According to DFT-HSE06, Ni replacing Y in xenotime yttrium phosphate has a (+/0) charge transition level above the VBM of 0.03 eV, a (+/0) charge transition level below the CBM of 7.79 eV, a (0/−) charge transition level above the VBM of 0.63 eV, a (0/−) charge transition level below the CBM of 7.20 eV, a (−/2−) charge transition level above the VBM of 5.52 eV and a (−/2−) charge transition level below the CBM of 2.30 eV. At the DFT-HSE06 level, a (110)-oriented surface of CsOH·2H2O (Pca21, no. 29) (top layer 2 H (out of OH2), then O2H2 (out of O2H4), half a plane of H, 2 H (out of O2H4), O (out of OH2) and OH, from the bulk band edges) shows an ionization potential (IP) of 6.78 eV. At the DFT-HSE06 level, a Mn interstitial defect in baddeleyite-type hafnium oxide shows a (4+/3+) charge transition level above the VBM of 0.01 eV, a (4+/3+) charge transition level below the CBM of 5.71 eV, a (3+/2+) charge transition level above the VBM of 2.17 eV, a (3+/2+) charge transition level below the CBM of 3.54 eV, a (2+/+) charge transition level above the VBM of 4.05 eV and a (2+/+) charge transition level below the CBM of 1.67 eV. At the DFT-r2SCAN level, a dilute Pd solute in Ni4Ge3Si (P21/m) (remark: it replaces Ni; with a chemical potential of -0.53 eV for the replaced atom) shows a heat of solution ΔH_sol from the pure element of -0.55 eV. According to r2SCAN with HSE06 band edges, a S interstitial in Ag4K2S3 (C2/m, no. 12) (in the growth that favours it most) (remark: further charges may be stable) has a ΔEf(q = 0) with the Fermi energy at the VBM of 0.87 eV. At the DFT-HSE06 level, Ge on Si's site next to Pt on Si's site in diamond cubic Si (Fd-3m) shows a (2+/+) charge transition level above the VBM of 0.10 eV, a (2+/+) charge transition level below the CBM of 1.05 eV, a (+/0) charge transition level above the VBM of 0.41 eV, a (+/0) charge transition level below the CBM of 0.73 eV, a (0/−) charge transition level above the VBM of 0.90 eV and a (0/−) charge transition level below the CBM of 0.24 eV. According to DFT-r2SCAN, a (21-34)-oriented surface of RuCa3O6 (R-3, no. 148) (top layer Ca3O6, then 2 Ru) has an azimuthally averaged tensile surface stress of -0.1 N/m. At the r2SCAN with HSE06 band edges level, a Ca monovacancy in lithium calcium germanate (I-42m, no. 121) (in the growth that favours it most) shows a ΔEf(q = +2) with the Fermi energy at the VBM of 3.54 eV, a ΔEf(q = -1) with the Fermi energy at the VBM of 5.34 eV and a ΔEf(q = -2) with the Fermi energy at the VBM of 7.22 eV. At the r2SCAN with HSE06 band edges level, an O interstitial in strontium orthogermanate (P21/c, no. 14) shows a zero-phonon line for electron capture in charge state -1 of 2.81 eV, a lattice relaxation energy for electron capture by the -1 charge state of 1.86 eV, an average vibrational quantum for electron capture by a centre of charge -1 of 63 meV, a lower limit of the Huang-Rhys parameter for electron capture at q = -1 of 29.5, a classical CC-diagram barrier to nonradiative electron trapping by a defect of charge -1 of 0.12 eV and a peak emission energy Eem for electron capture at charge -1 (if radiative) of 0.95 eV. At the DFT-r2SCAN level, a random alloy of GdHoTi2O7 (Fd-3m) (remark: The cell didn't keep the structure that is given, since the atoms of one kind of site moved 0.10 Å together, so its values are those of a distorted form) shows an average length of the gadolinium–oxygen bonds in this structure of 2.43 Å and an average length of the holmium–oxygen bonds in this structure of 2.40 Å. According to DFT-HSE06, the F–Na complex (F_O–Na_Sn) in alpha-tin monoxide has a binding energy of the complex (Fermi energy at the valence band edge, positive if bound) of 0.54 eV, a binding energy of the complex (Fermi energy at mid-gap, positive if bound) of 0.54 eV, a binding energy of the complex (Fermi energy at the conduction band edge, positive if bound) of 0.54 eV and a binding energy of the complex (neutral pair from neutral constituents, positive if bound) of 1.16 eV. At the r2SCAN+rVV10 with HSE06 band edges level, F on Se's site in SrIn2Se4 (Fddd) (site 32h at 0.01 0.0 0.16) shows a number of unpaired electrons in the +1 charge state of 0.00, a number of unpaired electrons in the 0 charge state of 1 and a number of unpaired electrons in the -1 charge state of 0.00. At the r2SCAN+U level, a (100)-oriented surface of RbVF4·2H2O (C2/c, no. 15) (top layer half a plane of Rb, then H, from the bulk band edges) shows an ionization potential (IP) of 4.62 eV. According to r2SCAN with HSE06 band edges, a Ba monovacancy in Sr4Ba3O7 (Immm, no. 71) (site 4i at 0 0 0.15, in the growth that favours it most) (remark: further charges may be stable) has a ΔEf(q = 0) with the Fermi energy at the VBM of 3.18 eV, a ΔEf(q = -1) with the Fermi energy at the VBM of 3.27 eV and a ΔEf(q = -2) with the Fermi energy at the VBM of 4.14 eV. According to DFT-r2SCAN, the (010) surface of AuV2S4 (Imm2) (ending in half a plane of Au over 2 S) has a local magnetic moment of the topmost V atoms of 0.82 Bohr magnetons. At the DFT-r2SCAN level, interstitial P diffusion in rhombohedral lithium tantalate (R3c, no. 161) (5+ charge state) (remark: In r2SCAN a form with the displaced host atom further from the guest, or the host further rearranged, lies up to 1.1 eV below the lowest compact form; The lowest form's or the saddle's largest moves, in the smaller cell and then in HSE06, add up to over 0.8 Å, so HSE06's value is less sure) shows a ΔEm for 3D migration of 2.41 eV. At the DFT-r2SCAN level, Ge migration by the vacancy mechanism in Ir (Fm-3m) (fcc, on Ir's site, paired with a vacancy of Ir) shows a ΔEm for 3D migration of 2.17 eV, a maximum saddle-point energy of jumps in which the solute moves of 0.11 eV, a Q (diffusion) of 3.40 eV, a formation energy of a vacancy of 1.58 eV and a vacancy–solute binding energy (positive values indicate attraction) of 0.35 eV. At the r2SCAN+rVV10 with HSE06 band edges level, Ni replacing Li in TlLiS (P4/nmm, no. 129) (in the growth that favours it most) shows a formation energy for EF in the middle of the band gap of 0.10 eV. According to DFT-r2SCAN, a (110)-oriented surface of AlRhRuZr (F-43m, no. 216) (top layer AlRhRuZr, then AlRhRuZr) has a workfunction of 4.21 eV. At the r2SCAN+rVV10 with HSE06 band edges level, a Te monovacancy in In2Ba4Te2Se5 (P4/mbm, no. 127) (remark: further charges may be stable) shows an emission bandwidth at 300 K for hole capture by a center of charge -1 of 0.40 eV. According to DFT-r2SCAN, the O–O complex (O_C–O_C) in 3C-silicon carbide (F-43m, no. 216) has a binding energy of the complex (O_C²⁺ + O_C²⁺ → (O_C–O_C)⁴⁺, positive if bound) of -1.59 eV and a binding energy of the complex (O_C⁺ + O_C⁺ → (O_C–O_C)²⁺, positive if bound) of 0.60 eV. According to r2SCAN with HSE06 band edges, a Pb antisite on the Zr site in PZT 20/80 (Cmm2, no. 35) has a (0/2−) charge transition level above the VBM of 1.83 eV and a (0/2−) charge transition level below the CBM of 1.37 eV. According to DFT-r2SCAN, a (10-11)-oriented surface of Ta3NiS6 (P6322, no. 182) (top layer S, then S, Ta, S, S, Ta, S, S, Ta, S and Ni and, on the other side, top layer Ta, then S, S, Ta, S and Ni) has a mean surface energy γ of 1.38 J m⁻² and an isotropic part of the mean tensile surface stress of 0.7 N/m. According to DFT-r2SCAN, MoTi4Ba5O15 (Cmmm, no. 65) has a net magnetization of 0.00 μB per atom.